Computed values

| formula | case | theory | remark | result |
|---|---|---|---|---|
| (V_O + H) complex near the interface of a HfO2/SiO2 stack on a Si(001) substrate (model 2) | interface 1 (upper Si(001) against SiO2) + 0.8 Å into a-SiO2 | HSE06 hybrid DFT | one site in one model; the passivant doesn't stay bonded at the defect; its depth differs with its charge; this method missed its lab check | thermodynamic transition level ε(+1/-1) relative to the Si valence band maximum 0.58 eV |
| O vacancy near an interface of the ZrO2/SiO2/Si(001) stack | depth 0.1 Å into a-ZrO2 from the second SiO2–ZrO2 interface (interface 3), mixed 1 Si + 2 Zr coordination | r2SCAN meta-GGA | one site in one model; one charge is only metastable; the same calculation in HSE06 missed its lab check | thermodynamic transition level ε(+1/0) relative to the Si valence band maximum -0.94 eV |
| O dangling bond (backed by one Si) with added F near the interface of SiO2 on Si(001) (model 2) | 3.8 Å from interface 2 on the amorphous SiO2 side | TASK | one site in one model; one charge is only metastable; a lower structure may be missing; the passivant doesn't stay bonded at the defect; the defect moves or rebonds away from this site; its depth differs with its charge; the same calculation in HSE06 missed its lab check | thermodynamic transition level ε(-1/-2) relative to the Si valence band maximum 1.49 eV |
| H_i near the interfaces of the Hf0.5Zr0.5O2/SiO2/Si(001) stack | interface 2, first SiO2/Hf0.5Zr0.5O2 contact, site 0.6 Å inside a-SiO2, coordinated by 1 O at q = +1, by 1 Hf at q = -1 | HISS | one site in one model; one charge is only metastable; the H stays a proton, with its electrons on the stack's own atoms; the same calculation in HSE06 missed its lab check | thermodynamic transition level ε(+1/0) relative to the Si valence band maximum 1.49 eV |